Within r2SCAN, SrMg2As2 in P-3m1 is found to have a cell volume per atom of 25.0 Å3/atom.